At the MS1 level, orthorhombic Ti6TeS (Amm2) (Amm2 order with 67% unlike pairs) (remark: doubtful: it includes the strain energy of another functional's geometry) shows an energy relative to the Amm2 order with 0% unlike pairs of 9.035 meV/atom.